With MACE-MPA-0 (machine-learned potential), we obtain for a sheet of SnGeTeSe an E$_{mix}$ (reference: SnGeSe$_{2}$ and SnGeTe$_{2}$ sheets of the same type) of 2.250 meV atom⁻¹.